{"formula": "SiMe2(NMe2)2 adsorbed on hydroxylated monoclinic HfO2(001), with 7.6 bridging OH per nm²", "case": "associative (non-dissociative) adsorption at 0.95 nm⁻²", "xc": "r2SCAN+rVV10", "deformation energy of the substrate [eV]": 0.14, "adsorbate deformation energy [eV]": 0.15, "interaction term of the adsorption energy, with adsorbate and surface in their deformed geometries [eV]": -1.34, "adsorption energy contribution from nonlocal vdW correlation [eV]": -0.62}
{"formula": "Al(C₂H₅)₃* → Al(C₂H₅)₂* + C₂H₅* on iPr-amd-precovered (1.2 nm⁻²) Al/Ni-terminated NiAl(110)", "case": "1.64 nm² cell, iPr-amd: N,N'-diisopropylacetamidinate", "xc": "RPBE//rev-vdW-DF2", "remark": "the layer rearranges into a higher form than its reference, and a lower one may exist; an earlier saddle may be higher; the reactant is unbound in this method, so this means little", "barrier height from the adsorbed reactant to the transition state [eV]": 0.93}